DFT results

orthorhombic Mo2CoB2 (Immm) by HSE06 (remark: not checked against measurements; this method has a lower state, which isn't used) → spin-summed Fermi surface area 29.6 Å⁻², Fermi velocity averaged over the Fermi surface 4.72 ×10⁵ m/s, N(E_F) 0.458 states/(eV atom)
rutile SnO2 (P42/mnm), C on O's site, charge -1, spin 1/2, about C2v symmetry, nucleus: Sn with 6 O at 2.03 to 2.07 Å, 4.85 Å from the atom with the most spin, mean of 4 alike by DD-PBE0 on HSE06 geometries → local spin population from Voronoi analysis 0.001 electrons
elementary step NH2* + * → NH* + H* on RuAl(100) with Al termination by harmonic transition-state theory on r2SCAN+rVV10//rev-vdW-DF2 (remark: the same calculation in rev-vdW-DF2 missed its lab check on barriers) → log10(k_1/s⁻¹), forward step, T = 200 °C -1.6, log10(k_1/s⁻¹), forward step, T = 300 °C 0.9, log10(k_1/s⁻¹), forward step, T = 400 °C 2.8, log10(k_rev/s⁻¹) at 300 °C, per site at unit coverages 6.7
C11b WSi2, r²SCAN geometry by LAK + Boltzmann transport with a constant mean free path (remark: not checked against measurements) → transverse ordinary magnetoresistance Δρ/ρ_0 (three-axis mean, B × mean free path = 100 T·nm) 0.40 %, transverse ordinary magnetoresistance Δρ/ρ_0 (three-axis mean, B × mean free path = 1000 T·nm) 27 %, longitudinal Lorentz-force magnetoresistance Δρ/ρ_0 (three-axis mean, B × mean free path = 100 T nm) 0.012 %, longitudinal Lorentz-force magnetoresistance Δρ/ρ_0 (three-axis mean, B × mean free path = 1000 T nm) 0.51 %